Simulation summary

amorphous Si3N4, surface groups: 4.3 NH2/nm² + 4.3 NH/nm², reaction N-H* + MoCl5 → N-MoCl4* + HCl at a full inhibitor layer of pinacolborane (bound by HBpin + H* → BC6H12O2* + H2; 1.7 per nm²), 1.16 nm² surface unit cell
functional: HSE06-D3(BJ)//r2SCAN+rVV10
remark: not checked against measurements; its edge-sharing tetrahedra may be unusually reactive; one patch of a glass that a learned potential made; the slab has a lower form
transition-state energy relative to the separated reactants: 0.15 eV
shift of the transition-state energy by the inhibitor, inhibited less uninhibited surface, each at its best site: 1.41 eV

bare W(110), reaction [C2H5O]* + Hf(NMe2)4 → NMe2* + [C2H5O]Hf(NMe2)3 (Hf(NMe2)4 = tetrakis(dimethylamido)hafnium) at a full inhibitor layer of ethanol (bound by EtOH → C2H5O* + ½ H2; 6.7 per nm²), 1.48 nm² cell
functional: r2SCAN+rVV10
remark: not checked against measurements; an inhibitor lifts off the surface, over an unknown barrier; an unconfirmed saddle
transition-state energy relative to the separated reactants: 1.70 eV
ΔE‡ (from the adsorbed state): 2.44 eV